DFT-r2SCAN predicts that SrS4O13 [C2/c] has a rms displacement along one axis at 0 K (Sr) of 0.047 Å, a rms displacement along one axis at 0 K (S) of 0.049 Å and a rms displacement along one axis at 0 K (O) of 0.069 Å.
PBEsol+SOC gives Y3HfN4 [Cmmm] a plasma energy of 4.9 eV, a root mean square Fermi speed of 0.91 ×10⁶ m/s, a coupling weighted logarithmic mean phonon energy of 37 meV, a coupling weighted root mean square phonon energy of 44 meV, a lambda times mean square phonon energy of 620 meV² and a phonon energy below which half of lambda lies of 46 meV.
DFT-HSE06 predicts that bixbyite Tm2O3 has an electronic permittivity of 3.53, a refractive index of 1.88, a birefringence of 0.000, a reflectance below the gap of 0.093 and an electronic polarisability of 7.64 Å³ per formula unit. Experiment gives it a refractive index of 1.951 (C, at 589 nm).
DFT-r2SCAN predicts that parawollastonite (CaSiO3) has a mean phonon frequency (Ca) of 227 cm-1, a mean phonon frequency (Si) of 593 cm-1 and a mean phonon frequency (O) of 490 cm-1.
HSE06+SOC gives holes in Zn2In2S5 [P63mc] a Seebeck coefficient at 900 K (doping 1e+18 per cm³) of 445 μV/K, a Seebeck coefficient at 900 K (doping 1e+19 per cm³) of 444 μV/K, a Seebeck coefficient at 900 K (doping 1e+20 per cm³) of 247 μV/K and a Seebeck coefficient at 900 K (doping 1e+21 per cm³) of 52 μV/K.
r2SCAN+SOC predicts that electrons in Ba3W2O9 [R-3c] (remark: The electrons are so heavy that they may hop rather than move in bands, which the calculation assumes) has a highest power factor over relaxation time (300 K) of 9.1 ×10¹⁰ W/(m K² s), a highest power factor over relaxation time (600 K) of 8.5 ×10¹⁰ W/(m K² s) and a highest power factor over relaxation time (900 K) of 7.9 ×10¹⁰ W/(m K² s).
r2SCAN+rVV10 predicts that Ni3P2Se8 [P-3m1] has a mean phonon frequency (Ni) of 197 cm-1, a mean phonon frequency (P) of 361 cm-1 and a mean phonon frequency (Se) of 147 cm-1.
HSE06+SOC predicts that negative charge carriers (e⁻) in InGa2Sb3 [Cc] has a Seebeck coefficient at 900 K (doping 1e+18 per cm³) of -279 μV/K, a Seebeck coefficient at 900 K (doping 1e+19 per cm³) of -233 μV/K and a Seebeck coefficient at 900 K (doping 1e+20 per cm³) of -170 μV/K.
r2SCAN+rVV10 predicts that ZnSnSbP [Cc] (600 K) has a cubic forces at classical thermal displacements percent of harmonic of 25, a four phonon percent of heat carrying phonons scattering of 22 and a tunnelling percent of conductivity of 2.
r2SCAN+rVV10 predicts that CsGdS2 [P6_3/mmc] (300 K) has a lattice thermal conductivity of 3.9 W/(m K), an isotopically pure lattice thermal conductivity of 3.9 W/(m K), a lattice thermal conductivity in 100 nm grains of 2.7 W/(m K), a lattice thermal diffusivity of 2.9 mm²/s, an isochoric heat capacity of 1.34 MJ/(m³ K) and a heat capacity weighted anharmonic linewidth percent of frequency of 1.6.
HSE06+SOC gives holes in IrPTe [P2_13] a Seebeck coefficient at 900 K (doping 1e+18 per cm³) of 682 μV/K, a Seebeck coefficient at 900 K (doping 1e+19 per cm³) of 484 μV/K, a Seebeck coefficient at 900 K (doping 1e+20 per cm³) of 290 μV/K and a Seebeck coefficient at 900 K (doping 1e+21 per cm³) of 122 μV/K.
DFT-r2SCAN predicts that wurtz-stannite Ag2ZnSiS4 (300 K) has a frequency below which heat is carried in 100 nm grains (50%) of 35 cm-1 and a frequency below which heat is carried in 100 nm grains (90%) of 120 cm-1.
DFT-r2SCAN gives ZnInF4 [P1] (remark: signs depend on the cell's orientation) a second-harmonic coefficient (d14) of 0.14 pm/V, a second-harmonic coefficient (d32) of 0.04 pm/V, a second-harmonic coefficient (d31) of -0.02 pm/V and a second-harmonic coefficient (d23) of -0.02 pm/V.
DFT-HSE06 gives negative charge carriers (e⁻) in DyOF [R-3m] a Seebeck coefficient at 600 K (doping 1e+18 per cm³) of -718 μV/K, a Seebeck coefficient at 600 K (doping 1e+19 per cm³) of -519 μV/K, a Seebeck coefficient at 600 K (doping 1e+20 per cm³) of -321 μV/K and a Seebeck coefficient at 600 K (doping 1e+21 per cm³) of -126 μV/K.
HSE06+SOC predicts that ZrTiSe4 [P2/m] has a undoped Seebeck coefficient (300 K) of 205 μV/K, a undoped Seebeck coefficient (600 K) of 103 μV/K and a undoped Seebeck coefficient (900 K) of 68 μV/K.
DFT-r2SCAN gives ZnSn2F6 [P2_1/c] a mean on site force constant (Zn) of 182 N/m, a mean on site force constant (Sn) of 185 N/m and a mean on site force constant (F) of 95 N/m.